| crystal | space group | system | theory | remark | result |
|---|---|---|---|---|---|
| Cu2CaP2 | No. 129 | - | PBEsol | - | density of states within about 0.2 eV of the Fermi energy 0.291 states/eV per atom |
| silver tricyanomethanide | No. 46 | germanium at the nitrogen position (site 1 of 2), 1 in 12 | rVV10 | - | substitution energy E_sub 2.78 eV |
| Al4PtNiCo10 | No. 44 | - | PBEsol | - | average distance from Pt to its 12 nearest neighbors 2.561 Å |
| MnCaCsCl6(100) | No. 5 | 13.8 Å film | r2SCAN+rVV10 | doubtful: it includes the strain energy of another functional's geometry | surface energy γ 0.23 J m-2 |
| AgSrBaSb | No. 216 | - | PBEsol | - | volume per atom 32.3 Å³/atom |
| HfZr4MoN6 | P3m1 | Pb substituting for Zr (site 1 of 4), 1 in 16 | PET-OMat-S (machine-learned potential) | - | substitution energy E_sub 5.60 eV |
| YTe2 | P4/nmm | (100) surface, 19.7 Å film | HSE12s | - | computed band gap 0.00 eV |
| NiPdGe | No. 129 | arsenic at the germanium position, 1 in 8 | r2SCAN | - | cell length a 3.628 Å; c lattice constant 6.182 Å; average nearest-neighbor distance at the 9-coordinate dopant site 2.512 Å; lattice volume change on a per-atom basis 0.516 % |
| CuNi3Ca2Si2(11-20) | No. 156 | 6.0 Å film | HSE06 | doubtful: it includes the strain energy of another functional's geometry | surface energy γ 1.41 J m-2 |
| GaIn7As5Sb3 | No. 160 | neutral arsenic on the indium site (site 5 of 7), 48-atom cell, from the pure elements | r2SCAN+rVV10 | doubtful: it includes the strain energy of another functional's geometry | ΔEf 2.10 eV |
| AgAu2RhSc4(11-20) | No. 166 | 7.1 Å film | r2SCAN | - | surface energy γ 1.22 J m-2 |
| Ti3GeC | Cmcm | - | r2SCAN | - | cell length a 3.191 Å; lattice constant b 10.51 Å; c lattice constant 8.257 Å; mass density 5.474 g/cc; mean nearest-neighbour (NN) spacing 2.228 Å; shortest interatomic distance 2.122 Å |
| SnAg5Au6(010) | No. 12 | 13.1 Å film | vdW-DF-C09 | doubtful: it includes the strain energy of another functional's geometry | surface energy γ 1.56 J m-2 |
| CoFe7 | No. 139 | - | PBEsol | - | vt (polycrystal) 3.427 km s⁻¹; elastic-constant Debye temperature TD 512.8 K |
| MoVTi3C5 | No. 8 | - | GFN1-xTB (tight binding) | - | incompressibility 258 GPa |
| Sc4HfTiO10 | Amm2 | - | TM | doubtful: it includes the strain energy of another functional's geometry | formation energy -3.52 eV atom⁻¹ |
| Hg3Cd4S6Se | No. 160 | neutral cadmium vacancy defect (site 2 of 4), 42-atom cell | BEEF-vdW | doubtful: the moment doesn't fit the electron count, so bands are partly filled on this k-mesh | net spin magnetisation per cell 0.978 Bohr magnetons; highest spin moment of any atom 0.119 Bohr magnetons |
| SnHgCa(11-20) | No. 186 | 9.6 Å film | MS-B86bl | - | EA 3.34 eV |
| CdHgMgTe3 | No. 156 | aluminum at the mercury position (site 2 of 2), 1 in 6 | PBEsol | doubtful | computed largest energy gap near the Fermi level 0.443 eV |
| Ba2PI | No. 166 | - | PBEsol | - | conduction-band effective mass 0.44 m₀ |
| AlZn4Ti5(101) | No. 123 | 8.3 Å film | PBEsol | - | work function φ 3.85 eV |
| RhMgRbCl6(11-20) | No. 149 | 9.4 Å film | r2SCAN | - | surface energy γ 0.38 J m-2 |
| Zn2AgPd(110) | No. 225 | 10.8 Å film | r2SCAN | - | surface energy γ 1.13 J m-2 |
| In2AuPd | No. 164 | - | PBEsol | - | incompressibility 100 GPa |